Calculated properties

According to r2SCAN, ScZr4Al in Cmmm, #65 has a ΔH_f of -0.16 eV atom⁻¹.
At the TASK level, KGdTe2 in R-3m shows a magnetic moment per atom of 1.75 Bohr magnetons per atom.